Computed values

With r2SCAN meta-GGA, we obtain for tetragonal Li2TiTaIr2Ga2 (P-4m2, #115) a ηQ(Ta) of 0.00, a Ta NQCC (absolute value) of 195 MHz and a Ta NQR frequency ν_NQR (highest line) of 41.8 MHz.
Calculations on cubic Ac2MgMnO6 (Fm-3m, #225) with r2SCAN+U yield a ηQ(Ac) of 0.00, an electric field gradient Vzz at O of 5.17 ×10²¹ V/m², a ηQ(O) of 0.00, an O NQCC (absolute value) of 3.20 MHz and an O NQR frequency ν_NQR (highest line) of 0.960 MHz.